Task: estimate the r2SCAN result for the tetragonal phase of ZrO$_{2}$ (space group P42/nmc) with N and Cl substituted on 3.12% and 3.12% of the anion sites, respectively (stress-free, Zr32O60N2Cl2 cell) (remark: not checked against measurements; the tetragonal cell is distorted, and is tetragonal only on average).
Answer: shortest edge of the pseudocubic cell 5.142 Å, middle edge of the pseudocubic cell 5.151 Å and longest edge of the pseudocubic cell 5.306 Å

Q: What does LDA give for neodymium-doped HfO$_{2}$, antipolar orthorhombic phase (Pbca), 6.25% of cation sites doped, 1.56% of oxygen sites vacant as compensation (clamped to the polar phase's (111) plane at 0% biaxial strain, in its own lowest orientation, one quasi-random Hf30Nd2O63 cell) (remark: not checked against measurements)?
A: The shortest edge of the pseudocubic cell is 4.978 Å, the middle edge of the pseudocubic cell is 5.035 Å and the longest edge of the pseudocubic cell is 5.200 Å.